First-principles data

At the r2SCAN on r2SCAN+rVV10 geometries level, a surface Hf atom (bonded to 5 O and F, and to N of the adsorbate; 3.3 Å below the adsorbate-free surface's top heavy atom) beside intact adsorbed HfCp(NMe2)3 on amorphous HfO$_{2}$ bearing 6.7 fluorine atoms per square nanometer (surface coverage 0.84 nm⁻²) (remark: one small patch, and a learned potential made the glass; the surface is metastable, as it has a lower form) shows a Bader charge on Hf in the ground state of 2.64 e and a final-state partial charge on Hf from Bader analysis, including the charge of the core hole of 2.76 e.